Ba2HfS4 (I4/mmm), +1.5% (100) biaxial strain, out-of-plane dimension fixed; PBE (remark: doubtful); minimum first-shell coordination distance d_min of Ba: 3.151 Å